DFT results

According to r²SCAN, a (110)-oriented half-Heusler YPtSb surface (YPtSb-terminated, with YPtSb beneath) has a surface energy γ of 1.2 J/m^2.